Computed values

AlInSi₂O₇ (space group C2) by r2SCAN-L → E_f -2.7 eV atom⁻¹
In₅As₄Sb (space group I4̄m2) by PET-OMat-S (machine-learned potential) → E_f -0.2 eV atom⁻¹
WRh2Ni (space group I4/mmm) by DFT (LDA) (remark: doubtful: it includes the strain energy of another functional's geometry) → E_f -0.2 eV atom⁻¹
Mg₂Cu₆C (space group Fm3̄m) by SCAN+rVV10 → E_f 0.1 eV atom⁻¹
AgAlO₂ (space group I4̄2d) by DFT (PBEsol) → E_f -1.9 eV atom⁻¹
IrCuGa₄ (space group P4/mmm) by BLYP → E_f -0.2 eV atom⁻¹
SrAl₂HfO₆ (space group R3) by DFT (PBEsol) → E_f -3.2 eV atom⁻¹
FeRhNi₄ (space group Amm2) by vdW-DF-C09 (remark: doubtful: it includes the strain energy of another functional's geometry) → E_f 0.0 eV atom⁻¹